First-principles data

IrPd₅Zn₆ in Cmmm, no. 65, 193Ir nuclear gamma resonance (NGR) spectrum
functional: DFT-r2SCAN
isomer shift against Ir metal (Ir): -0.94 mm/s

CsCaCuCl₄ in P2₁/m, no. 11
functional: r²SCAN+rVV10
energy of formation: -2.1 eV/atom

In₂GaAlTe₄ in C2, no. 5
functional: DFT-HSE06
computed band gap: 0.8 eV

Sr₄MnN₄ in Pnma, no. 62
functional: DFT-HSE06
computed least direct gap: 1.86 eV